Simulation summary

With PBE0-D3(BJ), we obtain for the gas-phase reaction Al(SiH3)Cl2 → AlCl2 + SiH3 a d(Al-Si) to the leaving ligand in the reactant of 2.430 Å, an overall Wiberg-Mayer bond order between the leaving ligand and the rest of the complex of 0.94, a relaxed force constant of the cleaved bond, before cleavage of 141 N/m, a Bader fragment charge of the leaving ligand before dissociation of -0.55 e and a De (frozen fragment geometries) of 293 kJ mol⁻¹.